{"compound": "monoclinic HfO2", "space_group": "P21/c", "system": "Cr on Hf's site, charge -2, spin 2, about C1 symmetry, nucleus: O with 2 Hf at 1.99 to 2.07 Å and 1 Cr at 2.00 Å, 2.0 Å from the atom with the most spin", "method": "HSE06", "¹⁷O principal hyperfine coupling constant (smallest in magnitude) [MHz]": 2.55, "¹⁷O principal hyperfine coupling constant (middle by magnitude) [MHz]": 2.76, "¹⁷O A-tensor eigenvalue of largest magnitude [MHz]": 3.51, "core-polarisation term of the isotropic ¹⁷O HFCC [MHz]": -0.14}
{"compound": "alpha-Al2O3", "space_group": "R-3c", "system": "P on Al's site, charge +1, spin 1/2, about C3 symmetry, nucleus: O with 4 Al at 1.85 to 1.97 Å, 4.88 Å from the atom with the most spin, mean of 3 alike", "method": "HSE06", "remark": "this charge is never the stable one", "¹⁷O principal hyperfine coupling constant (smallest in magnitude) [MHz]": -3.06, "¹⁷O principal hyperfine coupling constant (middle by magnitude) [MHz]": -3.07, "¹⁷O A-tensor eigenvalue of largest magnitude [MHz]": -5.78, "core-polarisation term of the isotropic ¹⁷O HFCC [MHz]": 0.60}